DFT results

HSE06-D3(BJ)//r²SCAN+rVV10 predicts that the reaction [C2H5O]* + HfCl4 → Cl* + [C2H5O]HfCl3 at a full inhibitor layer of ethanol (bound by EtOH + OH* → C2H5O* + H2O; 4.7 per nm²), less one molecule per cell, on amorphous Ta2O5 with 4.7 OH per nm² (1.27 nm² cell) (remark: not checked against measurements; one patch of a glass that a learned potential made; the slab has a lower form) has a reaction energy (from the separated reactants to the adsorbed products) of -1.44 eV and a reaction energy (from the separated reactants to the separated products) of 0.05 eV. optB88-vdW//r²SCAN+rVV10 gives the reaction C2H5S2* + H* → ethanedithiol at a full inhibitor layer of 1,2-ethanedithiol (bound by ethanedithiol + NH2* → C2H5S2* + NH3; 3.4 per nm²) on amorphous Si3N4 with 4.3 NH2 and 4.3 NH per nm² (1.16 nm² cell) (remark: r2SCAN+rVV10 missed its lab check on layers' densities and losses; its edge-sharing tetrahedra may be unusually reactive; one patch of a glass that a learned potential made; the reference surface relaxed to a lower form; the slab has a lower form) a reaction energy (to the separated products) of 3.43 eV. optB88-vdW//rev-vdW-DF2 predicts that the reaction CH3CH2CH2CH* → CH3CH2CH2C* + H* on Ru(0001) (remark: not checked against measurements) has a reaction energy (each species adsorbed separately) of -0.71 eV. HSE06-D3(BJ)//r²SCAN+rVV10 gives the reaction O-H* + Ru(tmm)(CO)3 → O-Ru(CO)3(tmm·H)* (Ru(tmm)(CO)3 = tricarbonyl(trimethylenemethane)ruthenium) at a full inhibitor layer of butanethiol (bound by BuSH + OH* → C4H9S* + H2O; 3.3 per nm²) on a-HfO<sub>2</sub> slab with 6.7 surface OH per nm² (1.19 nm² cell) (remark: not checked against measurements; one patch of a glass that a learned potential made) a reaction energy (from the separated reactants to the adsorbed products) of 1.02 eV. RPBE//rev-vdW-DF2 gives CH₃CH₂C(O)CCHC* → CH₃CHC(O)CCHC* + H* on Mo(110) (remark: not checked against measurements) a reaction energy (each species adsorbed separately) of -0.02 eV. r²SCAN+rVV10//rev-vdW-DF2 gives NH(ads) + O(ads) → OH(ads) + N(ads) on Al/Ir-terminated IrAl(110) (remark: not checked against measurements) a reaction energy (each species adsorbed separately) of 0.78 eV. rev-vdW-DF2 gives splitting of chemisorbed CH<sub>2</sub>C(CH)CH<sub>2</sub> into adsorbed CH<sub>2</sub>C(C)CH<sub>2</sub> and a hydrogen adatom on Al-terminated RuAl(100) (remark: not checked against measurements) a reaction energy (each species adsorbed separately) of 0.48 eV. rev-vdW-DF2 predicts that the reaction ScHCp2* → ScCp2* + H* on Al/Sc-terminated Al3Sc(111) (remark: this method puts whole depositions too far uphill) has a reaction energy (each species adsorbed separately) of -0.04 eV. rev-vdW-DF2//r²SCAN+rVV10 gives the etch step (*Si)SiF3 + F(g) → *Si• + SiF4(g) (F• breaking the last Si-Si back bond; once the site has reacted with 2 F2) on mono-F-terminated Si(110), one F per top-layer Si (1.25 nm² cell) (remark: not checked against measurements) a reaction energy (from the separated reactants to the separated products) of -5.57 eV, a reaction energy (from the separated reactants to the adsorbed products, before desorption) of -5.76 eV and a desorption energy of the gaseous product of 0.20 eV. r²SCAN+rVV10//rev-vdW-DF2 predicts that the reaction CH2* → CH* + H* on Al-terminated θ-CuAl2(001) (remark: not checked against measurements) has a reaction energy (each species adsorbed separately) of 0.57 eV. RPBE//rev-vdW-DF2 predicts that the elementary step CH<sub>2</sub>CH(CH)O* + O* → CHCH(CH)O* + OH* on Ir(211) (remark: not checked against measurements) has a reaction energy (each species adsorbed separately) of -0.15 eV. optB88-vdW//rev-vdW-DF2 predicts that splitting of chemisorbed SiF<sub>2</sub> into adsorbed SiF and a fluorine adatom on Si-terminated TaSi<sub>2</sub>(10-12) (remark: not checked against measurements) has a reaction energy (each species adsorbed separately) of -0.07 eV. r²SCAN on r²SCAN+rVV10 geometries predicts that the reaction Si-N + H2O → Si-OH + H-N of one molecule with one Si-N bond in amorphous Si2N2O (at one 1.75 Å bond picked as typical, with the attacked Si bonded to 4 N, and the leaving N to 3 Si at angles of 90° and 151° to the bond) (remark: the same calculation in r2SCAN+rVV10 missed its lab check on reaction energies; a learned potential made the glass) has a reaction energy (from the free gas and the empty glass, negative if favourable) of 1.02 eV. r²SCAN+rVV10//rev-vdW-DF2 gives the dissociation of adsorbed CH<sub>3</sub>CH<sub>2</sub>CH<sub>2</sub>CH<sub>2</sub> into adsorbed CH<sub>3</sub>CH<sub>2</sub>CH<sub>2</sub>CH and H on Ni/Si-terminated NiSi(010) (b < a < c setting) (remark: not checked against measurements) a reaction energy (each species adsorbed separately) of -0.12 eV. r²SCAN+rVV10//rev-vdW-DF2 gives the reaction W((CH3)3CN)(N(CH3)2)* → W((CH3)3CN)* + N(CH3)2* on W(110) (remark: this method puts whole depositions too far uphill; a bond is so stretched that an adsorbate may be little more than its pieces; a ligand is bound by another atom than usual) a reaction energy (each species adsorbed separately) of 0.09 eV. rev-vdW-DF2 predicts that the reaction Ta((CH3)3CN)(N(CH3)2)2(NH3)* → Ta((CH3)3CN)(N(CH3)2)2* + NH3* on N-terminated ε-TaN(10-11) (remark: this method puts whole depositions too far uphill) has a reaction energy (each species adsorbed separately) of -1.35 eV.